Computed values

LDA run on GeSi2 (Imm2), at 2 GPa finished: min. optical phonon freq. at Γ (imag. as negative) = 101.7 1/cm
PBE run on AgBiCrMoO8 (I-4), -3% biaxial strain in the (110) plane, other dimensions held finished: energy relative to the unstrained structure = 15.43 meV/atom, avg. in-plane stress (+ = tension) = -6.341 GPa
PBE+D3(BJ) run on tetragonal rutile SnO2, +1.6% equibiaxial strain in (001), other strain components zero finished: electron band mass = 0.16 m₀ [measured: unstrained SnO2 (rutile, P42/mnm): electron mass 0.24 m_e]
HSE06@PBE run on InGa7Se8 (P3m1, No. 156) finished: computed E_gap = 1.31 eV
r2SCAN run on ScAuGe (P63mc), +1% biaxial strain in the (11-20) plane (remark: doubtful: the average over energy may be far from the value at the Fermi level itself, and can even change the other way) finished: density of states N(E) averaged over approximately E_F ± 0.2 eV = 0.325 states/eV per atom
MS2 run on SnGeSe4, isolated sheet finished: electron affinity = 5.56 eV
PET-OMAD-S (machine-learned potential) run on orthorhombic TiNiSi, -1% isotropic strain within the (001) plane finished: energy relative to the unstrained structure = 2.576 meV/atom, avg. in-plane stress (+ = tension) = -3.285 GPa
WC run on Ga2NP (P-4m2, No. 115) finished: computed E_gap = 0.35 eV
PBEsol run on Ru3Ni (Pmmm, No. 47), pressure: 5 GPa finished: density of states N(E) averaged over approximately E_F ± 0.2 eV = 1.180 states/eV per atom, avg. Fermi velocity v_F = 3.844 10⁵ m/s
PET-MAD-S 1.6 (machine-learned potential) run on TiMoSi2 (Pmmm) finished: min. optical phonon freq. at Γ (imag. as negative) = -107.2 1/cm
r2SCAN run on MgCd2HgS4 (P3m1, No. 156) finished: electron band mass = 0.15 m₀
PBE run on La2YAlO6 (P4/mmm, No. 123) finished: mass per unit volume = 5.958 g cm⁻³, mean nearest-neighbour (NN) spacing = 2.126 Å, a = 4.143 Å, cell parameter along the c axis = 7.953 Å, average of the 6 shortest interatomic distances from the Y site = 2.113 Å
PBE run on epsilon-Ag2V4O11 (C2/m, No. 12) (remark: doubtful) finished: harmonic mean of the directional hole effective masses = 1.988 m₀
PBE run on ZrSiC2 (R3m, No. 160) finished: volume = 13.4 Å³ per atom
PBE run on YAl2N3 (P-3m1, No. 164) finished: isotropic shear modulus μ (Hill approximation) = 115.0 GPa, aggregate Young's modulus Y (VRH) = 289.6 GPa, elastic stiffness c11 = 371.7 GPa, elastic stiffness c12 = 132.0 GPa, elastic stiffness c13 = 80.18 GPa
LDA run on YAlO3 (R-3, No. 148) finished: θ_D from the mean sound velocity = 576.4 K
r2SCAN run on GaAlSb2 (C2/m, No. 12), -1% isotropic strain within the (001) plane (remark: doubtful) finished: energy relative to the unstrained structure = 1.979 meV/atom
PBEsol run on MgZnTe2 (P-4m2, No. 115), +1% isotropic strain within the (001) plane (remark: without LO-TO splitting) finished: maximum zone-center phonon frequency (no LO-TO splitting) = 269 1/cm
vdW-DF-C09 run on Zr2GeSiO8 (C2/m) finished: electron band mass = 0.40 m₀
PBEsol+D3(BJ) run on BaCaNI (Pmm2, No. 25) finished: volume = 31.5 Å³ per atom
revTPSS run on rhombohedral Sb (R-3m), at 1.5 GPa (remark: doubtful) finished: density of states N(E) averaged over approximately E_F ± 0.2 eV = 0.098 states/eV per atom
PET-OMat-S (machine-learned potential) run on Si5C3 (P-43m, No. 215), +3% isotropic strain within the (001) plane finished: energy relative to the unstrained structure = 21.21 meV/atom, avg. in-plane stress (+ = tension) = 8.464 GPa
PET-MAD-S 1.6 (machine-learned potential) run on MgSiAs2 (R-3m, No. 166) finished: incompressibility = 76 GPa
LDA run on rhombohedral perovskite BaTiO3 (remark: doubtful) finished: static dielectric constant ε_0 = 75.4 [measured: static permittivity 500 (trigonal perovskite, 173 to 203 K, approximate, below 100 MHz)]
r2SCAN run on K2ScBO4 (F-43m, No. 216) finished: a = 7.846 Å, mass per unit volume = 2.722 g cm⁻³, mean nearest-neighbour (NN) spacing = 1.976 Å
PBEsol run on β-Zn2V2O7 (C2/m), +3% biaxial strain in the (010) plane finished: a = 6.631 Å, lattice constant b = 8.187 Å, cell parameter along the c axis = 5.133 Å, mass per unit volume = 4.237 g cm⁻³, mean nearest-neighbour (NN) spacing = 1.769 Å, minimum first-shell distance around Zn = 1.994 Å
PBEsol run on Zr3TiO8 (Pmm2, No. 25) (remark: doubtful) finished: electron band mass = 2.56 m₀
PBE run on Fe4Co3Mn (Cmmm) finished: volume = 11.6 Å³ per atom
PET-MAD-S 1.6 (machine-learned potential) run on TiWCN (R3m, No. 160) finished: formation energy from the elements = -0.77 eV/atom
r2SCAN+SOC run on Li2AgHF2 (P-3m1) (remark: doubtful: the gap is so narrow that the bands may be crossed or inverted) finished: computed E_gap = 0.11 eV
PBE run on WMo2N3 (P63/mmc) (remark: doubtful: it includes the strain energy of another functional's geometry) finished: formation energy from the elements = -0.33 eV/atom
PBE run on Li2MgGa (P63/mmc, No. 194) finished: density of states N(E) averaged over approximately E_F ± 0.2 eV = 0.463 states/eV per atom